First-principles data

We ran r²SCAN+rVV10 on Zr4SiTe5 (C2/m, monoclinic) and found that its free-carrier plasma energy without interband screening is 2.65 eV, its lowest unscreened intraband plasma energy over electric-field directions is 1.53 eV, its first (lowest) plasmon energy is 17.33 eV, its solar energy absorption of an opaque layer is 56 %, its daylight transmittance of a 10 nm film is 37 % and its hyperbolic bandwidth is 0.07 eV.